Simulation summary

Ti-doped polar orthorhombic Hf0.5Zr0.5O2 (Pca2₁) with Ti on 12.5% of cation sites, (111) epitaxial film, biaxial strain of +2%, alloy modelled by one Hf14Zr14Ti4O64 SQS, spatially uniform switching where the spacer layers turn polar and the polar layers turn into spacers
functional: r²SCAN+rVV10
mean anion travel with respect to the cation sublattice: 0.434 Å
average effective charge carried by an anion during switching: -1.92 e

low-density a-InGaZnO4 (ρ = 5.53 g/cm³), Ga atom (bonded to 5 O; 2.42 Å from the defect) at two interstitial H from a split H2 (charge 0; as one H on metal and a hydroxyl; the metals nearest to either H are Zn at 1.6 Å, Ga at 2.4 Å, Zn at 2.5 Å, Ga at 2.6 Å and Zn at 2.7 Å)
functional: HSE06 on r²SCAN geometries
remark: such values missed their lab check; a learned potential made the glass
⁷¹Ga QCC (C_Q): 19.5 MHz